First-principles data

- In₇NP₆ (Cm, No. 8), Si_P defect (site 3 of 3), 1 in 12: GGA-PBEsol energy of substitution 1.68 eV